Calculated properties

crystal, symmetry, case, functional, result
Ru6MoW (10-11), "P-3m1, no. 164", 8.3-Å-thick slab, LDA, density of states within about 0.2 eV of the Fermi energy 1.107 states/eV per atom
Ba2CdSb2, Cmc21, "(100) surface, 4.9 Å film", PBEsol, computed direct band gap 1.228 eV
Bi2MgEu, "Fmmm, no. 69", -, WC, net magnetic moment μ 1.7 μB per atom
La2BaO2 (101), "I4/mmm, no. 139", 4.1-Å-thick slab, WC, surface formation energy 0.7 J/m2
IrPTe, "P21/c, no. 14", "Sb(P), 1 of 8 replaced", PBEsol, energy of substitution 1.1 eV
InPd5, "R32, no. 155", "V(In)^0, Pd-rich limit, 24-atom supercell", PBEsol, ΔEf 1.9 eV
SnGa4Mg2GeN8, "Amm2, no. 38", -, SCAN, lowest photon energy hν with α ≥ 10 μm⁻¹ 3.384 eV; reflectivity R(λ = 589 nm) 18.73 %; index of refraction at 589 nm 2.512; imaginary refractive index (589 nm) 0.173; index of refraction at 193 nm 2.518; imaginary refractive index (193 nm) 1.233
PdRuP, "F-43m, no. 216", -, HSEsol, computed energy gap 0.0 eV